We ran r2SCAN on Ag2CdSiTe2Se2 [C2] and found that its calculated density is 5.61 g/cc, its formation energy with respect to competing phases is 55 meV/atom and its atomization energy per atom is 2.96 eV atom⁻¹.